* indium gallium arsenide (InGa5As6) in Pmm2, no. 25: r²SCAN density 5.345 g/cm3, average nearest-neighbor distance ⟨dNN⟩ 2.467 Å, length of lattice vector a 4.055 Å, length of lattice vector b 12.20 Å, c 5.736 Å, average of the 4 shortest interatomic distances from the As site 2.487 Å
* Ti3ReCo2 in P4/mmm: r²SCAN density 9.068 g/cm3, average nearest-neighbor distance ⟨dNN⟩ 2.597 Å, length of lattice vector a 3.043 Å, c 8.853 Å, average of the 14 shortest interatomic distances from the Co site 2.769 Å
* Rh2CuV intermetallic in Fm-3m, no. 225: r²SCAN density 10.26 g/cm3, average nearest-neighbor distance ⟨dNN⟩ 2.563 Å, length of lattice vector a 5.918 Å, average of the 8 shortest interatomic distances from the V site 2.563 Å
* tantalum vanadium nitride (TaVN) in P31m, no. 157: r²SCAN density 11.47 g/cm3, average nearest-neighbor distance ⟨dNN⟩ 2.051 Å, length of lattice vector a 5.102 Å, c 4.736 Å, average of the 3 shortest interatomic distances from the V site 2.006 Å